Q: What does r2SCAN on r2SCAN+rVV10 geometries give for an F atom (bonded to Si; F-Si 1.66 Å) of intact adsorbed SiF4 on amorphous InGaZnO4 with 6.9 OH groups/nm² (adsorbed at an areal density of 0.86/nm²) (remark: one small patch, and a learned potential made the glass; the surface is metastable, as it has a lower form; a bond of the surface opens)?
A: The Bader charge of F (ground state) is -0.85 e, the Bader charge of F (with the core hole, counting its charge) is -0.04 e and the adsorbate's gain of Bader electrons with the core hole (which overstates the charge transfer) is 0.14.

Task: estimate the GGA-PBEsol result for the band of the wag of CH2 bonded to C and N (mixed with the umbrella of CH3 bonded to C; 3 modes per cell) at the reacting site after the step Hf(NEtMe)4 → Hf(NEtMe)3* + NEtMe* on bare Si(100), with buckled dimers (p(2×2)) (1.2 nm² cell) (remark: the product may have lower forms).
Answer: harmonic wavenumber (intensity-weighted mean) 1317 cm-1

Q: What does r2SCAN + transition-state theory with r2SCAN vibrations give for a single Hf vacancy at the mixed Hf/Si-terminated Hf2Si(101) surface (CuAl2 type) (most stable bulk-truncated termination) (remark: this method missed its lab check on pure metals' adatoms; may include the magnetism of the slab's underside; uses lower magnetic states in which it wasn't relaxed; this ideal face wouldn't be stable in equilibrium; the path runs obliquely to this direction)?
A: The log10 of the defect's own diffusion coefficient in cm²/s at 300 °C (along [-1-11]) is -24.0, the log10 of the surface mass-transport diffusivity δD in cm³/s at 100 °C (along [-1-11], stoichiometric crystal) is -51.7, the log10 of the surface mass-transport diffusivity δD in cm³/s at 300 °C (along [-1-11], stoichiometric crystal) is -36.8 and the log10 of the surface mass-transport diffusivity δD in cm³/s at 400 °C (along [-1-11], stoichiometric crystal) is -32.6.

Task: estimate the PBEsol on rescaled r2SCAN geometries result for a freestanding 3.04-nm-thick (110)-oriented thin film of nickel monoaluminide [#221] (15-atomic-layer slab, ordered O adsorption on the top side at a coverage of 8.6 × 10¹⁴ atoms/cm², conduction along [001] at 300 K) (remark: not checked against measurements).
Answer: ballistic conductance per width (Fermi level shifted by -0.2 eV) 32.1 G₀/nm, ballistic conductance per width (Fermi level shifted by -0.1 eV) 32.5 G₀/nm, ballistic conductance per width (Fermi level shifted by +0.1 eV) 30.9 G₀/nm and ballistic conductance per width (Fermi level shifted by +0.2 eV) 30.7 G₀/nm

Q: What does one-shot HSE06 on r2SCAN+rVV10 orbitals and geometries give for a free-standing (100) film of 8 cation layers cut from cubic (Fm-3m) HfO2 (bare, held to its symmetry) (remark: not checked against measurements; keeps its phase only while its symmetry is held; the k-mesh can miss a band edge)?
A: The electron affinity (from the bulk band edge, mean of both faces) is 3.41 eV.

Task: estimate the r²SCAN result for a Zn atom (neighbours O at 1.89, 1.90, 1.95 and 1.98 Å; nearest metal Zn at 2.70 Å; 2.35 Å from the defect) at an O vacancy (charge +2; the missing O was bonded to 2 In and 1 Zn; nearest metals In at 2.2 Å, Zn at 2.4 Å, In at 2.4 Å, In at 3.1 Å and Zn at 3.2 Å) in amorphous In-Ga-Zn oxide (In:Ga:Zn = 2:1:1) (remark: not checked against measurements; a learned potential made the glass; without the cell's charged background, about 0.2 eV higher per unit of positive charge; with the core hole its sign may differ).
Answer: initial-state Zn 1s binding-energy shift (relative to its element's mean in the defect-free film) 0.30 eV and initial-state Zn 1s binding-energy shift (relative to the same atom without the defect) 0.38 eV

Q: What does CCSD(T)//ωB97X-D3(BJ) give for gas-phase abstraction from NiCl2 by atomic hydrogen to form NiCl and HCl (remark: the same calculation in ωB97M-V missed its lab check on transition metals' reaction enthalpies)?
A: The reaction enthalpy at 298 K is -69.2 kJ/mol.

Q: What does PBEsol on r2SCAN geometries give for slip by 1/2[1-10] on (110) in HfN [Fm-3m] (under 2% tensile biaxial strain in the plane) (remark: not checked against measurements)?
A: The unstable stacking fault energy (relaxed only along the normal) is 1401 mJ/m².

Q: What does r2SCAN+rVV10 give for the reaction [S]* + HfCl4 → Cl* + [S]HfCl3* at a full inhibitor layer of benzenethiol (bound by PhSH → C6H5* + S* + ½ H2; 2.0 per nm²) on bare W(110) surface (simulation cell cross-section 1.48 nm²)?
A: The reacting Hf-S distance at the transition state is 2.77 Å, the reacting Hf-Cl distance at the transition state is 3.38 Å, the reacting Cl-W distance at the transition state is 2.69 Å and the reacting S-W distance at the transition state is 2.44 Å.

Task: estimate the r²SCAN result for a Zn atom (bonded to 5 O; to 4 O without the defect; 3.75 Å from the defect) at interstitial H (charge -1; as H on metal; nearest metals In at 1.8 Å, Zn at 1.9 Å, In at 2.5 Å, In at 2.8 Å and Zn at 2.8 Å) in amorphous ternary oxide containing indium and zinc in a mole ratio of 1 to 1 (remark: not checked against measurements; a learned potential made the glass; usually not the lowest form at this charge; without the cell's charged background, about 0.2 eV higher per unit of positive charge; with the core hole its sign may differ).
Answer: initial-state Zn 1s binding-energy shift (relative to its element's mean in the defect-free film) -0.61 eV and initial-state Zn 1s binding-energy shift (relative to the same atom without the defect) -0.40 eV

Q: What does LAK on r2SCAN geometries give for an O atom (bonded to 4 In at 2.11 to 2.29 Å) in In-Ga-Zn oxide (amorphous, 10:1:1 metal atomic ratio) (pristine, quenched model 2) (remark: such values missed their lab check; a learned potential made the glass)?
A: The quadrupole coupling C_Q of ¹⁷O is 2.10 MHz.

Q: What does HSE06 on r2SCAN geometries give for a Ga atom (neighbours O at 1.79, 1.87, 1.89 and 2.01 Å; nearest metal Zn at 2.77 Å; 2.5 Å from the defect) at an O vacancy (charge +2; the missing O was bonded to 3 Ga; nearest metals Ga at 2.5 Å, Ga at 2.7 Å, Ga at 3.3 Å, Zn at 3.3 Å and Zn at 3.4 Å) in amorphous In-Ga-Zn oxide (In:Ga:Zn = 1:2:1) (remark: such values missed their lab check; a learned potential made the glass; includes a lasting rearrangement of the glass; the sign means little, as η is near 1)?
A: The quadrupole coupling C_Q of ⁷¹Ga is -30.0 MHz and the field-gradient asymmetry η is 0.90.

Q: What does r2SCAN on r2SCAN+rVV10 geometries give for a Si atom (in C2H6NSi; bonded to H, N and C, and to O of the surface) of the adsorbed product of the step O-SiH(NMe2)2* → O-SiH(NMeCH2)* + HNMe2 (earlier: SiH(NMe2)3 binds at O-H and loses NMe2 as HNMe2) on amorphous SiO2 with 4.1 OH per nm² (coverage 0.69 per nm²) (remark: one small patch, and a learned potential made the glass; the surface is metastable, as it has a lower form; the product may have lower forms)?
A: The Bader charge of Si (ground state) is 2.84 e, the Bader charge of Si (with the core hole, counting its charge) is 2.45 e and the adsorbate's gain of Bader electrons with the core hole (which overstates the charge transfer) is 0.25.

Q: What does ωB97X-D3(BJ) give for gaseous TaO2Br⁺ (doublet, cation of: bromodioxotantalum)?
A: The Hirshfeld charge on the Ta atom is 1.19 e, the least positive Hirshfeld charge on one O atom is -0.21 e, the most positive Hirshfeld charge on one O atom is -0.07 e, the Hirshfeld charge on the Br atom is 0.10 e, the Hirshfeld spin population on the Ta atom is -0.08 and the lowest Hirshfeld spin population on one O atom is 0.23.

Task: estimate the rev-vdW-DF2 result for solid Al2(C4H11N2)2(Me)4 (C4H11N2 has SMILES CC(C)(C)N[NH-]) (molecular crystal, space group Pca21, 4 formula units per primitive cell, hypothetical packing copied from the Ga analogue, an ordered model of a disordered crystal).
Answer: mean Al-C bond length 1.977 Å, mean Al-N bond length 1.983 Å, shortest intermolecular H-H contact 2.21 Å, shortest intermolecular C-H contact 2.86 Å, shortest intermolecular C-C contact 3.82 Å and shortest intermolecular Al-C contact 4.11 Å

Task: estimate the a mean-field microkinetic model on optB88-vdW//rev-vdW-DF2 (worse than guessing on published processes) result for thermal ALD of Mo on Mo(321) from Mo(CH2CHCH2)Cp(CO)2, then HCOOH (doses: 10 Pa for 2 s then 100 Pa for 10 s, with 5 s purges) (remark: this model missed its lab check; every site acts as a step edge in the model; the precursor already loosens a ligand as it lands; the model has no sink for the precursor's carbon, so any that stays limits growth; saturation is unsure, as dense layers rebuild the surface; no growth of Mo, with solid C favoured; that may be false, as this functional puts deposition too far uphill).
Answer: net Mo growth per cycle (100 °C) 0.00 atoms/nm², net Mo growth per cycle (200 °C) 0.00 atoms/nm² and net Mo growth per cycle (300 °C) 0.00 atoms/nm²